Calculated properties

compound, space group, system, method, remark, result
zinc-blende GaSb, F-43m, "neutral Sb vacancy, 32-atom cell, Ga-rich", DFT (LDA), doubtful: it includes the strain energy of another functional's geometry, defect formation enthalpy ΔHf 2.9 eV
WO2, P63/mmc, "neutral O vacancy, 24-atom cell", HSE06@PBE, -, computed largest energy gap near the Fermi level 0.967 eV; computed gap between the highest occupied and lowest unoccupied levels 0.967 eV
NaAlSi, P4/nmm, "Mg_Na, doped with 25% magnesium", DFT (LDA), -, density of states within about 0.4 eV of the Fermi energy 0.227 states/eV per atom
HfTiC2, R-3m, "O substituting for C, 1 in 14", AM05, -, density of states within about 0.4 eV of the Fermi energy 0.173 states/eV per atom
LaYTaNbO8, C2, -, MACE-MPA-0 (machine-learned potential), -, average volume per atom 13 Å³/atom
Ti3Al, P63/mmc, "neutral H interstitial, 24-atom cell, Al-rich", rSCAN, doubtful: it includes the strain energy of another functional's geometry, defect formation enthalpy ΔHf -0.8 eV
potassium chloride (KCl), Immm, "neutral V_Cl, -1% biaxial (110) strain, 32-atom supercell, Cl-rich conditions", SevenNet-0 (machine-learned potential), -, defect formation enthalpy ΔHf 2.7 eV
TaWS₄, P6̄m2, "Al_W, sublattice concentration 1/4", optB88-vdW, -, energy of substitution 2.5 eV
FeB-type lanthanum monosilicide, -, "(010) surface plane, 4.0 Å slab", DFT-r2SCAN, doubtful: it includes the strain energy of another functional's geometry, specific surface energy 0.9 J m-2
ordered NiPS₁.₅Te₁.₅, Cm, -, DFT (LDA), doubtful: it includes the strain energy of another functional's geometry, heat of formation -0.1 eV/atom
ordered Hf₀.₅Zr₀.₅NCl, R3m, "two-dimensional (2D) nanosheet, layer number N = 1", PBE+D3(BJ), -, EA 4.6 eV
wurtzite Si₀.₅Ge₀.₅, -, "(112̄0) surface plane, 9.9 Å film with H-terminated surfaces", DFT-PBE, -, slab thickness between the outermost non-H nuclei 7.817 Å; minimum pair distance r_min (H atoms omitted) 2.402 Å
Mg₂Zr₃O₈, P6₃mc, "neutral Mg_Zr, 26 atoms per supercell", DFT-PBE, -, computed largest energy gap near the Fermi level 3.339 eV; computed gap between the highest occupied and lowest unoccupied levels 0.265 eV
SnBiSbTe4, R3m, "sheet, 2 layers", DFT (LDA), -, ionization potential (IP) 5.1 eV
Cd2P3I, C2/c, "(001) surface, 14.7 Å film", DFT-PBE, doubtful: it includes the strain energy of another functional's geometry, specific surface energy 0.6 J m-2
HfTa₂Nb₂C₅, Cm, -, DFT-PBE, -, density of states within about 0.4 eV of the Fermi energy 0.303 states/eV per atom
ordered HgSe₀.₅Te₀.₅, P3m1, "(112̄0) surface plane, 9.1 Å slab", DFT-HSE06, -, EA 4.5 eV
CsCo₂As₂, I4/mmm, "Cu_Co, sublattice concentration 1/10", optB88-vdW, -, density of states within about 0.4 eV of the Fermi energy 0.632 states/eV per atom
BiSbTe₃, R3m, "two-dimensional (2D) nanosheet, layer number N = 1", HSE06+D3(BJ), -, computed lowest direct band-gap energy E_dir 1.383 eV
K2NiF4-type Sr₂CrO₄, -, "(001) surface plane, 18.8 Å slab", DFT-PBEsol, -, density of states within about 0.2 eV of the Fermi energy 0.388 states/eV per atom; spin polarization near EF 90.85 %; largest atomic spin magnetic moment 1.484 μB
ordered In₀.₅Ga₀.₅Se₀.₇₅Te₀.₁₂₅S₀.₁₂₅, Amm2, -, DFT-PBEsol, -, calculated density 5.743 g cm⁻³; average nearest-neighbour interatomic distance 2.593 Å; lattice parameter along the a axis 6.296 Å; lattice constant b 11.22 Å; c-axis length 11.23 Å; average distance d_avg from Te to the 2 nearest atoms 2.628 Å
In₃P₂Sb, I4̄m2, "(100) surface plane, 4.3 Å slab", DFT-PBE, -, ionization potential (IP) 4.8 eV
IrPtCoAl3, P4mm, "(110) surface, 6.1 Å film", DFT-PBEsol, -, specific surface energy 2.2 J m-2
LaScH4, R-3m, "(11-20) surface, 5.5 Å film", PET-OMat-S (machine-learned potential), -, specific surface energy 0.7 J m-2